rhombohedral GeSn9 [#160]
functional: SevenNet-l3i5 (machine-learned potential)
volume: 35 Å³ per atom